Calculations on V2RbO5 (space group Pmmn) with r2SCAN meta-GGA yield a magnetic moment of 0.12 μ_B/atom.
Calculations on MnTiS4 (space group P21/c) with HSE06 hybrid DFT yield a magnetic moment of 0.54 μ_B/atom.
With vdW-DF-cx, we obtain for TiTaO4 (space group P21/c) a magnetic moment of 0.16 μ_B/atom.
Calculations on Mn2SbNbO6 (space group Cmcm) with r2SCAN meta-GGA yield a magnetic moment of 0.00 μ_B/atom.
Calculations on NiMnF4 (space group Cmmm) (in the FeNiF4 lattice) with GGA-PBE yield a magnetic moment of 1.15 μ_B/atom.
With GGA-PBE, we obtain for Sn2Cu3Co3 (space group R-3m) a magnetic moment of 0.39 μ_B/atom.
With AM05, we obtain for NbRuO4 (space group Cmmm) (uniaxial [100] strain of +1.6%) a magnetic moment of 0.16 μ_B/atom.
Calculations on V2CN (space group P4/mmm) (in the Ti2CN lattice) with r2SCAN meta-GGA (remark: doubtful) yield a magnetic moment of 0.14 μ_B/atom.
Calculations on Fe6CoNi (space group Amm2) with GGA-PBEsol yield a magnetic moment of 2.20 μ_B/atom.
Calculations on NiMo6S8 (space group R-3) with GGA-PBEsol yield a magnetic moment of 0.04 μ_B/atom.
With PBE+U, we obtain for RbCo2F5 (space group Imma) a magnetic moment of 0.00 μ_B/atom.
Calculations on Pt3Co3Fe2 (space group R-3m) with RPBE yield a magnetic moment of 1.53 μ_B/atom.
Calculations on L12 Ni3Pt (space group Pm-3m) with PW91 yield a magnetic moment of 0.62 μ_B/atom. In experiments on Ni3Pt (Pm-3m), the saturation moment per atom is 0.38 μB (Cu3Au type (L1_2), ordered, annealed, ordered; extrapolated to 0 K).
With r2SCAN meta-GGA, we obtain for PtFeB2 (space group Amm2) a magnetic moment of 0.46 μ_B/atom.
With GGA-PBE, we obtain for SnMnSe3 (space group R3) (under uniaxial strain of +2% in the [0001] direction, other dimensions fixed) a magnetic moment of 0.70 μ_B/atom.
With GGA-PBE, we obtain for Mn2NiS2Se (space group P3m1) (+2% biaxial strain in the (11-20) plane) a magnetic moment of 1.25 μ_B/atom.
With GGA-PBE, we obtain for Li3IrN (space group Pm-3m) a magnetic moment of 0.28 μ_B/atom.
Calculations on MnFeNi6 (space group P4/mmm) (at 2.5 GPa) with GGA-PBEsol yield a magnetic moment of 1.19 μ_B/atom.
Calculations on Cu5Mn (space group P2/m) (uniaxial [001] strain of +2.25%) with r2SCAN+rVV10 yield a magnetic moment of 0.68 μ_B/atom.
With GGA-PBE, we obtain for AgNiRu (space group Fmm2) a magnetic moment of 0.46 μ_B/atom.
With PBE+U, we obtain for Pt4Co3LiO12 (space group Im-3) a magnetic moment of 0.14 μ_B/atom.
Calculations on CoRh (space group Pm) with r2SCAN meta-GGA yield a magnetic moment of 1.32 μ_B/atom.
Calculations on AlMnSc2O6 (space group P4/mmm) (under 8 GPa) with GGA-PBEsol yield a magnetic moment of 0.23 μ_B/atom.
Calculations on VTaS5 (space group Pmm2) with DFT-LDA yield a magnetic moment of 0.04 μ_B/atom.
Calculations on Hf6Ni16Ge7 (space group Fm-3m) with GGA-PBE yield a magnetic moment of 0.00 μ_B/atom.
With r2SCAN meta-GGA, we obtain for copper(II) hexafluorotitanate (space group P-1) a magnetic moment of 0.12 μ_B/atom.
With GGA-PBEsol, we obtain for NbCoCu (space group Imma) (-0.8% biaxial strain in the (001) plane) a magnetic moment of 0.07 μ_B/atom.
Calculations on H12CuSnN2O6 (space group P-1) (+3% biaxial strain in the (100) plane, other dimensions held) with MS2 yield a magnetic moment of 0.05 μ_B/atom.
Calculations on FeLiS2 (space group P-3m1) with WC yield a magnetic moment of 0.25 μ_B/atom.
With DFT-LDA, we obtain for Mn2PCl (space group P-6m2) (in the Mn2AsCl lattice) a magnetic moment of 0.00 μ_B/atom.
Calculations on ZnMnCd2S4 (space group Cm) with PBEsol+U yield a magnetic moment of 0.62 μ_B/atom.
Calculations on Fe3N4 (space group Fd-3m) (in the Fe3O4 lattice) with PBE+U yield a magnetic moment of 0.36 μ_B/atom.